Calculated properties

NbNi8 (space group I4/mmm), (100) biaxial strain, ε_∥ = +1.5%, ε_⊥ = 0
functional: SevenNet-l3i5 (machine-learned potential)
strain energy E_s: 6.683 meV per atom
average in-plane stress (tensile positive): 6.007 GPa

beta-InSe (space group P6_3/mmc), biaxial ε_∥ = -2%, (0001) plane
functional: r²SCAN+D4
strain energy E_s: 6.786 meV per atom
average in-plane stress (tensile positive): -1.856 GPa

CoRu7W2 (space group P3m1), +2.25% [1-100]/[0001] shear strain
functional: PET-OMat-S (machine-learned potential)
strain energy E_s: 2.624 meV per atom
shear stress: 2.608 GPa

phi-AgIn2 (space group I4/mcm), +1.5% uniaxial deformation along [001]
functional: HSE06
remark: doubtful: the k-mesh, or the interpolation on it, may be too coarse
strain energy E_s: 0.573 meV per atom
uniaxial stress (+ tensile, − compressive): 0.360 GPa

Ni7W (space group P-6m2), -3% uniaxial deformation along [1-100]
functional: EAM (force field)
strain energy E_s: 3.373 meV per atom
uniaxial stress (+ tensile, − compressive): -3.940 GPa

CGe4Si7 (space group P3m1), biaxial ε_∥ = +1.5%, (0001) plane
functional: HISS
strain energy E_s: 6.104 meV per atom
average in-plane stress (tensile positive): 3.336 GPa

C10H8N2 (space group P2_1/c), +3% [001] uniaxial strain, lateral dimensions fixed
functional: r²SCAN+D3(BJ)
strain energy E_s: 0.310 meV per atom
uniaxial stress (+ tensile, − compressive): 0.351 GPa

Zr2TiPtS8 (space group P2/m), +3.6% uniaxial strain along [010]
functional: rev-vdW-DF2
strain energy E_s: 10.57 meV per atom
uniaxial stress (+ tensile, − compressive): 4.597 GPa

AlGaS2Te (space group Pmm2), +4.5% [100]/[001] shear strain
functional: PBEsol
strain energy E_s: 3.356 meV per atom
shear stress: 0.954 GPa

BaLi2O4Si (space group I-42m), biaxial ε_∥ = +1%, (100) plane
functional: rigid-ion Morse (force field)
strain energy E_s: 0.861 meV per atom
average in-plane stress (tensile positive): 1.090 GPa

AuY4Zn (space group P4/mmm), (001) biaxial strain, ε_∥ = +2.4%, ε_⊥ = 0
functional: MACE-MPA-0 (machine-learned potential)
strain energy E_s: 11.07 meV per atom
average in-plane stress (tensile positive): 2.623 GPa

2H-NiO3Sr, biaxial ε_∥ = +2.4%, (11-20) plane
functional: r2SCAN
strain energy E_s: 10.21 meV per atom
average in-plane stress (tensile positive): 5.517 GPa

Hf2N3Zr2 (space group R3m), +0.8% uniaxial deformation along [0001]
functional: PET-MAD-S 1.6 (machine-learned potential)
strain energy E_s: 0.774 meV per atom
uniaxial stress (+ tensile, − compressive): 2.340 GPa

AlCd3In2 (space group Cmmm), (001) biaxial strain, ε_∥ = -3.6%, ε_⊥ = 0
functional: r2SCAN
remark: doubtful
strain energy E_s: 24.10 meV per atom

Hg6TeS3Se2, sheet, +2.4% biaxial strain in its plane
functional: CHGNet 0.3.0 (machine-learned potential)
strain energy E_s: 2.073 meV per atom
average in-plane stress (tensile positive): 0.422 N/m

IrTiZr (space group Imma), biaxial ε_∥ = -0.5%, (001) plane
functional: PET-MAD-S 1.6 (machine-learned potential)
strain energy E_s: 0.498 meV per atom
average in-plane stress (tensile positive): -0.873 GPa

CoO2Pd delafossite, +3.6% [1-100]/[0001] shear strain
functional: r2SCAN
remark: doubtful
strain energy E_s: 2.542 meV per atom
shear stress: 2.202 GPa

FeNi2Te4 (space group C2/m), +0.5% biaxial strain in the (100) plane
functional: PET-OMat-S (machine-learned potential)
strain energy E_s: 0.443 meV per atom
average in-plane stress (tensile positive): 0.686 GPa

CoFeIP, ultrathin sheet, both in-plane lattice constants changed by +1%
functional: r2SCAN
remark: doubtful
strain energy E_s: 2.131 meV per atom
average in-plane stress (tensile positive): 1.016 N/m

AuBe5-type Ni5U, (001) biaxial strain, ε_∥ = +3%, ε_⊥ = 0
functional: GAM
strain energy E_s: 20.53 meV per atom
average in-plane stress (tensile positive): 8.584 GPa

Mg3Te4Y (space group Cmmm), biaxial ε_∥ = +2%, (001) plane
functional: PET-MAD-S 1.6 (machine-learned potential)
strain energy E_s: 6.201 meV per atom
average in-plane stress (tensile positive): 1.733 GPa

AgAuK2P2Rb2 (space group Pm), biaxial ε_∥ = +1.5%, (010) plane
functional: PBEsol
strain energy E_s: 1.772 meV per atom
average in-plane stress (tensile positive): 0.661 GPa

Ni2Au3CuSn6 (space group P-31m), +0.5% biaxial strain in the (0001) plane
functional: MACE-MPA-0 (machine-learned potential)
strain energy E_s: 0.461 meV per atom
average in-plane stress (tensile positive): 0.710 GPa

chalcopyrite AgInSe2, (110) biaxial strain, ε_∥ = +1%, ε_⊥ = 0
functional: LDA
strain energy E_s: 2.137 meV per atom
average in-plane stress (tensile positive): 1.222 GPa

NiAs-type AlAs (space group P63/mmc), -1% biaxial strain in the (0001) plane
functional: CHGNet 0.3.0 (machine-learned potential)
strain energy E_s: 1.367 meV per atom
average in-plane stress (tensile positive): -1.317 GPa

Ba3Y4O9 (space group R3), -1% biaxial strain in the (10-10) plane
functional: PET-OMAD-S (machine-learned potential)
remark: doubtful
strain energy E_s: 2.329 meV per atom
average in-plane stress (tensile positive): -2.297 GPa

LaScO2Se (space group Cmcm), +2.4% uniaxial strain along [100]
functional: MACE-MPA-0 (machine-learned potential)
strain energy E_s: 4.776 meV per atom
uniaxial stress (+ tensile, − compressive): 3.509 GPa

δ-NbNi3, +0.75% [010]/[100] shear strain
functional: MACE-MPA-0 (machine-learned potential)
strain energy E_s: 0.175 meV per atom
shear stress: 0.598 GPa

AsIn4PSb2 (space group I-4), +1.5% [001]/[110] shear strain
functional: PBEsol
strain energy E_s: 0.666 meV per atom
shear stress: 0.473 GPa

AgCuMn4Pt2 (space group C222), (001) biaxial strain, ε_∥ = +3%, ε_⊥ = 0
functional: PET-OMat-S (machine-learned potential)
strain energy E_s: 22.72 meV per atom
average in-plane stress (tensile positive): 7.506 GPa

rhombohedral Bi2Te3, +2.4% [0001] uniaxial strain, lateral dimensions fixed
functional: LDA
strain energy E_s: 2.753 meV per atom
uniaxial stress (+ tensile, − compressive): 1.029 GPa

NbRh2Zn (space group I4/mmm), +5.4% [001]/[110] shear strain
functional: PET-OMat-S (machine-learned potential)
strain energy E_s: 12.73 meV per atom
shear stress: 5.057 GPa